Within rSCAN, ordered Cs₀.₅K₀.₅NbO₃ (Amm2) (remark: doubtful: it includes the strain energy of another functional's geometry) is found to have an E_f of -2.69 eV per atom.

Pt₂NbCd (P4/mmm) was studied in DFT-r2SCAN, where its density equals 14.81 g/cc, its ⟨d_NN⟩ equals 2.818 angstrom, its lattice constant a equals 2.882 angstrom, its lattice parameter c equals 8.039 angstrom and its average distance from the Cd site to its 12 nearest neighbors equals 2.914 angstrom.

Within DFT-r2SCAN, ordered ZrSi₀.₅Ge₀.₅O₄ (Pmma) is found to have a m_h* (harmonic average over directions) of 1.848 m_0.

Within DFT-r2SCAN, Fe₆MnGe (P-6m2) (+3.6% axial strain along [11-20] at fixed cross-section) is found to have a ⟨d_NN⟩ of 2.517 angstrom, a distance from manganese to the closest atom in its first coordination shell of 2.587 angstrom and a maximum first-shell Mn–neighbour separation r_max of 2.946 angstrom.

IrTi₂ (Fd-3m) (+2.4% biaxial strain parallel to (111)) was studied in DFT-PBEsol, where its average volume per atom equals 16.3 A^3/atom.

Within vdW-DF-cx, Pd₃CaGe (Imma) is found to have a calculated bandgap energy of 0.00 eV.

Within DFT-r2SCAN, Pd₄MnFe₅ (Cmmm) is found to have an electronic DOS in a window of about ±0.2 eV centered on the Fermi energy of 0.585 states/eV per atom, a spin polarisation near the Fermi level of -57.34 % and a maximum local spin moment of 3.747 Bohr magnetons.

CdPb₆S₇ (I4/mmm) (+0.5% biaxial strain parallel to (001)) was studied in PET-OMAD-S (machine-learned potential), where its strain-induced change in total energy equals 0.517 meV per atom and its direction-averaged in-plane stress σ_ip (positive for tension) equals 0.656 GPa.